Computed values

formula  symmetry  case  functional  remark  result
orthorhombic Ag2 Al1 La1 S4  I222  -  DFT (r2SCAN)  -  shear modulus μ 17 GPa; tensile modulus 48 GPa
cubic As6 Mg4 Pt1 Rh6  Im-3m  -  DFT (r2SCAN)  -  mean atomic volume 16 Å^3/atom
orthorhombic Lu2 Ni1 Sn6  Cmmm  -  DFT (r2SCAN)  -  ρ 8.83 g/cm³; energy relative to the most stable decomposition products 0 meV/atom; cohesive energy (E_coh) 4.01 eV/atom; DOS(E_F) 0.32 per eV per atom
tetragonal Al1 Ni5 Pb2  I4/mmm  -  DFT (r2SCAN)  the magnetic order is undecided  largest atom-resolved magnetic moment 0.46 μ_B; saturation magnetization 0.00 T; Fermi-level spin polarization magnitude 0.00 %; energy advantage of parallel spin alignment over the best alternative arrangement -0.9 meV per magnetic atom
orthorhombic Al2 Ga1 N3  Cmc2_1  Si atom occupying an Al lattice site  a hydrogen-like model (on r²SCAN's band mass)  a hydrogen-like estimate  dopant donor level below the CBM (HSE06) 0.05 eV; distance of the deepest charge transition level from the closer band edge, calculated with HSE06 0.05 eV
hexagonal Ba1 Ge3 O9 Zr1  P-6c2  -  hybrid DFT (HSE06)  -  calculated E_gap 5.6 eV
tetragonal Ac1 As23 La24  I422  -  r²SCAN+rVV10  -  mean atomic volume 27 Å^3/atom
TlGaSe2  I4/mcm  -  DFT (r2SCAN)  -  formation energy per atom -0.7 eV/atom
double perovskite LiLa2RuO6  -  (011)-oriented surface  DFT (r2SCAN)  -  surface energy 1.0 J/m²
monoclinic As6 Hg1 Si3 Zn2  C2  -  a fit to the RPA's screening (on r²SCAN's bands)  -  range-separation parameter 1.20 Å⁻¹
monoclinic Be3 Cd4 S8 Zn1  C2  (121)-oriented surface  r²SCAN+rVV10  -  surface energy 0.7 J/m²
tetragonal Pt1 Rh2 Ta1  P4/mmm  (111)-oriented surface  DFT (r2SCAN)  -  surface energy 2.4 J/m²
tetragonal Ge2 S3 Te1  I-4  -  DFT (r2SCAN)  -  net magnetic moment μ 0.0 μB per atom
tetragonal Co2 Ge1 Te1 Ti2  I-42d  (112)-oriented surface, ISPIN = 1  DFT (r2SCAN)  may be polar  surface energy 1.8 J/m²
monoclinic Cs1 Ga1 Te2  C2/c  (001)-oriented surface  r²SCAN+rVV10  -  surface energy 0.2 J/m²
trigonal Au3 Ir10 Ni5  P-3m1  -  DFT (r2SCAN)  the magnetic order is undecided  largest atom-resolved magnetic moment 0.80 μ_B; saturation magnetization 0.18 T; Fermi-level spin polarization magnitude 22 %; energy advantage of parallel spin alignment over the best alternative arrangement 1 meV per magnetic atom